We ran ωB97M-V/SMD//B3LYP-D4 on the second intermediate in the aqueous cleavage of the Ge-F bond of [GeF4-F]⁻ by water (3 further explicit waters, in pure water, associative path; at this point: adduct) and found that its Ge(central)–F(leaving) Wiberg index is 0.47, its charge of the central Ge in Knizia's intrinsic atomic orbital scheme is 1.86 e, its IAO partial charge of the leaving fluorine atom is -0.61 e and its Wiberg bond order (WBO) of the new germanium–oxygen bond is 0.56.
When the first transition state in the aqueous cleavage of the Ge-F bond of Ge(OH)3-F by H2O2 (keeping its O-O bond) (3 further explicit waters, etchant at 1 mol/L, associative path; at this point: Ge-O forms) is calculated with ωB97M-V/SMD//B3LYP-D4, the Ge(central)–F(leaving) Wiberg index is 0.61, the charge of the central Ge in Knizia's intrinsic atomic orbital scheme is 1.84 e, the IAO partial charge of the leaving fluorine atom is -0.58 e and the Wiberg bond order (WBO) of the forming germanium–oxygen bond is 0.07.
We ran ωB97M-V/SMD//B3LYP-D4 on the second transition state in the aqueous cleavage of the Ge-F bond of [GeF4-F]⁻ by OH⁻ (3 further explicit waters, etchant at 1 mol/L, associative path; at this point: Ge-F breaks) (remark: continuum solvation is poor at so high a charge) and found that its Ge(central)–F(leaving) Wiberg index is 0.07, its charge of the central Ge in Knizia's intrinsic atomic orbital scheme is 1.87 e and its IAO partial charge of the leaving fluorine atom is -0.67 e.
When the first transition state in the aqueous cleavage of the Ge-F bond of Ge(OH)3-F by HCl (3 further explicit waters, etchant at 1 mol/L, its parts already together, associative path; at this point: Ge-Cl forms) is calculated with ωB97M-V/SMD//B3LYP-D4, the Ge(central)–F(leaving) Wiberg index is 0.62, the charge of the central Ge in Knizia's intrinsic atomic orbital scheme is 1.82 e, the IAO partial charge of the leaving fluorine atom is -0.58 e and the Wiberg bond order (WBO) of the forming germanium–chlorine bond is 0.12.